Computed values

RbLiHfS₃ in Cmcm; DD-r2SCANH with spin-orbit coupling; excess of the least direct gap over the band gap by DD-r2SCANH 0.19 eV
HfZr2S6 in P-31m; DD-r2SCANH with spin-orbit coupling; excess of the least direct gap over the band gap by DD-r2SCANH 0.64 eV
Zn2SnGeN4 in Pc; DD-r2SCANH with spin-orbit coupling; excess of the least direct gap over the band gap by DD-r2SCANH 0.00 eV
B₃ON₂F in Pnma; DD-r2SCANH; excess of the least direct gap over the band gap by DD-r2SCANH 0.01 eV